Task: estimate the r²SCAN result for an O atom (bonded to 1 In, 1 Ga and 1 Zn; 3.76 Å from the defect) at an O vacancy (charge +2; the missing O was bonded to 3 In and 1 Ga; nearest metals Ga at 2.1 Å, In at 2.4 Å, In at 2.4 Å, In at 2.6 Å and In at 3.1 Å) in underdense amorphous InGaZnO4 of density 5.53 g/cm³ (remark: such values missed their lab check; a learned potential made the glass).
Answer: ¹⁷O quadrupole coupling C_Q (eQV_zz/h) 4.04 MHz and quadrupolar asymmetry parameter ηQ 0.34